Simulation summary

| crystal | symmetry | system | functional | remark | vacuum work function [eV] |
|---|---|---|---|---|---|
| orthorhombic PdNiGeSi(1 1 0) | Pmm2, orthorhombic | 9.4 Å thick film | PBEsol | - | 4.8 |
| monoclinic TaW6(0 0 1) | C2/m, monoclinic | 21.0 Å thick film | PBEsol | - | 4.2 |
| tetragonal InBi(1 0 0) | P4/nmm, tetragonal | 14.9 Å thick film | WC | - | 4.1 |
| trigonal TaW2MoN4(11-20) | P3m1, trigonal | 7.2 Å thick film | WC | - | 4.1 |
| MoSi2-type Ti2Pd(1 0 0) | I4/mmm, tetragonal | 4.6 Å thick film | AM05 | - | 3.2 |
| Ti2VCN2 | Immm | (010) surface, 4.2 Å film | PBEsol | - | 3.1 |
| rock-salt YN | Fm-3m | (110) surface, 5.1 Å film | PBEsol | - | 2.8 |
| trigonal HfSeTe | P3m1, trigonal | 2D sheet, 5 layers thick | optB88-vdW | doubtful | 5.0 |